MoCrO3S3 in Pm, under 4.5 GPa pressure by PBE+D3(BJ) => volume 16.5 Å³/atom
Sn4S7Se in P3m1, (0001)-plane biaxial strain: +2.4% by PET-MAD-S 1.6+D3(BJ) (machine-learned potential) => volume 23.9 Å³/atom
Ti2VS2Se4 in P3m1, +0.75% strain applied along the [1-100] axis by PBE+D3(BJ) => electronic DOS in a window of about ±0.2 eV centered on the Fermi energy 0.357 states/eV per atom, spin polarization near the Fermi level 21.56 %, maximum site-projected spin moment 1.024 μB, energy difference ΔE with respect to the unstrained lattice 0.303 meV atom⁻¹, uniaxial stress (+ tensile, − compressive) 0.828 GPa
SnZnO2 in P4mm, at 3 GPa by HSE06@PBE => calculated band gap 1.52 eV
SnSi7 in R3 by MACE-MPA-0 (machine-learned potential) => ΔHf 0.19 eV atom⁻¹
lead selenide in Cmcm by DFT (LDA) => calculated minimum direct band gap 0.612 eV; vs experiment: PbSe (rocksalt, Fm-3m): smallest direct gap = 0.29 eV (300 K)
α-quartz silica in P3221, -1% strain applied along the [0001] axis by AM05 => energy difference ΔE with respect to the unstrained lattice 0.404 meV atom⁻¹, uniaxial stress (+ tensile, − compressive) -1.104 GPa
dolomite-type BaB2TiO6, +2% strain applied along the [0001] axis by DFT-PBEsol => static dielectric constant ε0 17.8; vs experiment: unstrained BaB2TiO6 (R-3): static permittivity = 11.5 (ceramic, at microwave frequency)